DFT results

TM gives a Cd-on-Cu substitution (Cd(Cu)) in CuAuBa2As2 (P-6m2, hexagonal) (1 in every 4 substituted) a mean density of states in a window of roughly ±0.4 eV centred on E_F of 0.355 states/eV per atom.
HSE06 predicts that a neutral Mg vacancy defect (Vac(Mg)) (12-fold site) in CuSc4Mg3 (P4/mmm, tetragonal) (32-site supercell) has a mean density of states in a window of roughly ±0.4 eV centred on E_F of 0.695 states/eV per atom.
r²SCAN gives GaAl5P2As4 (C2, monoclinic) a mean density of states in a window of roughly ±0.4 eV centred on E_F of 0.349 states/eV per atom, an isotropic shear modulus μ (Hill approximation) of 42.20 GPa, a VRH Young's modulus of 110.0 GPa, a ΔH_mix relative to Al3PAs2 (Immm) and Ga3PAs2 (Immm) of 6.499 meV/atom, a Voigt-Reuss-Hill Poisson ratio ν_VRH of 0.303 and a longitudinal sound speed in the polycrystalline material of 5.798 km/s.
r2SCAN+SOC gives a Cu-on-Pt substitution (Cu(Pt)) (site 2 of 2) in Pt4ScMgSi2 (Amm2, orthorhombic) (1 in every 12 substituted) a mean density of states in a window of roughly ±0.4 eV centred on E_F of 0.289 states/eV per atom.
MVS predicts that Ga2NiSc (Cmcm, orthorhombic) has a mean density of states in a window of roughly ±0.4 eV centred on E_F of 0.376 states/eV per atom.
PBEsol predicts that a neutral Ni antisite on the Au site (Ni(Au)) (14-fold site) in Au8Ni4Ba (I4/mmm, tetragonal) (26-site supercell) (remark: doubtful: it relaxed to a cell whose proportions differ from the given one's by over 8%) has a mean density of states in a window of roughly ±0.4 eV centred on E_F of 0.936 states/eV per atom.
LDA gives a neutral Si antisite on the Ge site (Si(Ge)) (site 4 of 4) in SnSiGe2 (P3m1, trigonal) (32-site supercell) a mean density of states in a window of roughly ±0.4 eV centred on E_F of 0.148 states/eV per atom.
HISS gives GaAl11Cu2Ti2 (P1, triclinic) (distant dopant pair) a mean density of states in a window of roughly ±0.4 eV centred on E_F of 0.226 states/eV per atom.
r2SCAN+SOC predicts that MoZr2HfC4 (R3m, rhombohedral) has a mean density of states in a window of roughly ±0.4 eV centred on E_F of 0.234 states/eV per atom.
HSE06 predicts that substitutional Nb (Nb(Sn)) in alpha-Sn (Nb doping level: 6.25%) has a mean density of states in a window of roughly ±0.4 eV centred on E_F of 0.320 states/eV per atom.
PBEsol gives a S-on-C substitution (S(C)) in Ru2La2CGe2 (C2/m, monoclinic) (1 in every 4 substituted) a mean density of states in a window of roughly ±0.4 eV centred on E_F of 0.554 states/eV per atom.
HSE06 gives a Si-on-C substitution (Si(C)) in Zr2Hf3CN4 (I4mm, tetragonal) (1 in every 5 substituted) a mean density of states in a window of roughly ±0.4 eV centred on E_F of 0.233 states/eV per atom.
LDA predicts that ScYB4 (P6/mmm, hexagonal) has a mean density of states in a window of roughly ±0.4 eV centred on E_F of 0.323 states/eV per atom.
MGGAC gives a neutral In vacancy defect (Vac(In)) (next to 4 N) in In4N2PAs (P3m1, trigonal) (32-site supercell) a mean density of states in a window of roughly ±0.4 eV centred on E_F of 0.299 states/eV per atom.
PBEsol predicts that a Ge-on-Fe substitution (Ge(Fe)) in cubic perovskite FeSrO3 (Ge doping level: 12.5%) has a mean density of states in a window of roughly ±0.4 eV centred on E_F of 0.257 states/eV per atom, a spin polarisation of the electronic states near the Fermi level of -34.90 %, a total spin magnetic moment of the cell of 24.14 μ_B and a maximum atom-resolved spin moment of 2.746 μ_B.
r²SCAN gives Ga substituting for Au in In2Au2Sn (P-3m1) (1 in 12) a mean density of states in a window of roughly ±0.4 eV centred on E_F of 0.398 states/eV per atom.
HSE06 predicts that Ca2Au3Zn4Sn (P-4m2) has a mean density of states in a window of roughly ±0.4 eV centred on E_F of 0.338 states/eV per atom.
PBEsol predicts that TaS2 (P4_2/mnm, tetragonal) has a mean density of states in a window of roughly ±0.4 eV centred on E_F of 0.481 states/eV per atom.
r2SCAN+SOC gives Mg substituting for Pb in Zr5Pb3Sb (P63/mcm) (1 in 12) a mean density of states in a window of roughly ±0.4 eV centred on E_F of 0.564 states/eV per atom.
PBEsol gives BiSn2Cu3 (P6_3/mmc, hexagonal) a mean density of states in a window of roughly ±0.4 eV centred on E_F of 0.393 states/eV per atom.
r²SCAN predicts that a neutral Cu vacancy defect (Vac(Cu)) (6-fold site) in Zn2Cu7Ca3 (C2/m, monoclinic) (36-site supercell) has a mean density of states in a window of roughly ±0.4 eV centred on E_F of 0.443 states/eV per atom.
rev-vdW-DF2 gives RhTaGe (Pnma, orthorhombic) a mean density of states in a window of roughly ±0.4 eV centred on E_F of 0.396 states/eV per atom.
r²SCAN gives a Zn-on-Si substitution (Zn(Si)) (10-fold site) in W3Si4 (I4/mmm, tetragonal) (Zn doping level: 5%) a mean density of states in a window of roughly ±0.4 eV centred on E_F of 0.243 states/eV per atom.
HISS gives a Si-on-C substitution (Si(C)) (site 4 of 4) in VTa7C8 (P-1, triclinic) (1 in every 16 substituted) a mean density of states in a window of roughly ±0.4 eV centred on E_F of 0.243 states/eV per atom.